Computed values

| compound | symmetry | case | functional | longest As bond length in the first coordination shell [angstrom] | mean transverse strain ε_trans [%] |
|---|---|---|---|---|---|
| Ga₃Al₂AsSb₄ | Imm2 | -1.5% [010] uniaxial strain | DFT-HSE06 | 2.523 | 0.344 |